With DFT-r2SCAN, we obtain for Zr11N12 (space group P-3m1, No. 164) a density of 6.80 g/cm³, an energy above competing phases of 10 meV/atom, a cohesive energy of 7.11 eV/atom and a states at Fermi level of 0.30 per eV per atom.
Calculations on Y3S3Cl (space group Pm-3m, No. 221) with r2SCAN, from the optical spectrum yield a plasma energy of the free electrons of 4.66 eV.
With vdW-DF-cx, we obtain for Nb2TiS9 (space group P21/m, No. 11) a density of 4.10 g/cm³, an energy above competing phases of 18 meV/atom and a states at Fermi level of 0.22 per eV per atom.
Calculations on Ti2GaMg2Lu3O12 (space group I41/acd, No. 142) with DFT-HSE06 yield a calculated band gap of 5.04 eV.
With DFT-r2SCAN, we obtain for the (001) surface of HfGeO4 (space group I41/a) an ionization potential of 7.88 eV.
Calculations on the (101) surface of Ca3LaHfTaO9 (space group P21/c) with DFT-r2SCAN yield a surface energy of 1.21 J/m2.
Calculations on MoHfSi (space group P4/nmm, No. 129) with DFT-r2SCAN yield a volume of 16.7 Å³/atom.
With Meep, on r2SCAN+rVV10 with the gap of HSE06, we obtain for Bi2CaO4 (space group Pbam, No. 55) a wire-grid extinction ratio at 193 nm of 46.2 dB and a wire-grid transmittance at 193 nm of 27 %.
With r2SCAN+rVV10, we obtain for Ge7Te8 (space group Fm-3m, No. 225) a magnetic moment of 0.00 μB/atom.
Calculations on Al2GeSe (space group Pmc21, No. 26) with r2SCAN+rVV10 yield a bulk modulus of 64 GPa.
Calculations on FeTcTi2 (space group Fm-3m, No. 225) with DFT-r2SCAN yield a formation energy of -0.37 eV/atom.
With r2SCAN+U, we obtain for delafossite silver cobalt oxide (space group R-3m, No. 166) a formation energy of -0.94 eV/atom.
With DFT-r2SCAN, we obtain for Cr3TcBe (space group R3m) a density of 7.15 g/cm³, an energy above competing phases of 167 meV/atom and a cohesive energy of 4.08 eV/atom.
Calculations on Ga3Si6P3N16 (space group P1, No. 1) with DFT-r2SCAN yield a bulk modulus of 221 GPa.
With DFT-r2SCAN, we obtain for Re2WCa2O12 (space group C2/c, No. 15) a magnetic moment of 0.00 μB/atom.
With r2SCAN+rVV10, we obtain for Zn2Ru5Te12 (space group Pmn21) a density of 7.95 g/cm³, an energy above competing phases of 46 meV/atom and a cohesive energy of 3.91 eV/atom.
With DFT-r2SCAN, we obtain for VRuO4 (space group P21/c, No. 14) a bulk modulus of 223 GPa.
Calculations on In2Te5(I) (space group Cc) with HSE06, on the structure from r2SCAN+rVV10 yield an electronic permittivity in HSE06 of 11.28.
Calculations on BiLa2NaTeSe (space group P-3m1, No. 164) with DFT-HSE06 yield a calculated least direct gap of 1.34 eV.
Calculations on Be2SeS (space group P-42c) with DFT-r2SCAN yield an electronic permittivity by r2SCAN of 5.27.
With a thermal average over PBEsol's bands (fitted to HSE06's, with spin-orbit coupling), we obtain for silver iodide (space group P63mc, No. 186) an electrons' conductivity mass on HSE06's bands of 0.261 mₑ.
Calculations on the (011) surface of Hg2VO3 (space group P-1) with DFT-r2SCAN yield a surface energy of 0.37 J/m2.
Calculations on Al2CuAsSe2 (space group I-4m2, No. 119) with DFT-HSE06 yield a volume of 22.3 Å³/atom.
Calculations on Zn3Tl2S4 (space group Ibam, No. 72) with DFT-r2SCAN yield a bulk modulus of 37 GPa.
Calculations on Mg5SeS4 (space group I4/mmm, No. 139) with Boltzmann equation in the hybrid HSE06 yield a share of the lattice thermal conductivity that is tunnelling between modes at 300 K by the Boltzmann equation in HSE06 of 6.69 %, a ratio of the best direction's lattice thermal conductivity to the worst's at 300 K by the Boltzmann equation in HSE06 of 1.48, a lattice thermal conductivity in HSE06 at 300 K in the worst direction of 5.30 W/(m K), a mean width of the phonons, as a share of their frequency, at 300 K by the Boltzmann equation in HSE06 of 2.37 % and a mean lattice thermal conductivity at 300 K by the Boltzmann equation in HSE06 of 7.03 W/(m K).
With DFT-r2SCAN, we obtain for CoBO3 (space group Pbca, No. 61) a formation energy of -1.87 eV/atom.
Calculations on the (10-11) face of Ga3ZnMo (space group R-3m, No. 166) with DFT-r2SCAN yield a surface energy of 0.52 J/m2.
Calculations on Mn6Ag2TlCsTe8 (space group Pmc21, No. 26) with r2SCAN+rVV10 yield a density of 5.35 g/cm³, an energy above competing phases of 14 meV/atom and a cohesive energy of 3.36 eV/atom.
Calculations on TbIrGe (space group Pnma) (element: Ge) with r2SCAN, harmonic yield a lowest optical phonon at Γ (negative if imaginary) by r2SCAN of 69 cm⁻¹, a highest phonon at Γ without the LO shift by r2SCAN of 232 cm⁻¹, a lowest phonon among the waves that double the cell (negative if imaginary) by r2SCAN of 37 cm⁻¹, a most imaginary phonon (negative, or 0 if there is none) by r2SCAN of 0 cm⁻¹, a top of the phonon spectrum by r2SCAN of 240 cm⁻¹ and a mean phonon frequency by r2SCAN of 133 cm⁻¹.
Calculations on Ca4N2F (space group P4/mmm, No. 123) with DFT-r2SCAN yield a shear modulus of 54 GPa and a Young's modulus of 129 GPa.
With DFT-r2SCAN, we obtain for AgMnSe2 (space group P3m1) a volume of 21.7 Å³/atom.
With r2SCAN+U, we obtain for VO2F (space group Cc) a magnetic moment of 0.00 μB/atom.